Computed values

Crystal	Symmetry	Method	Bulk modulus [GPa]
Cs4HgAs2	R-3m	r²SCAN+rVV10	14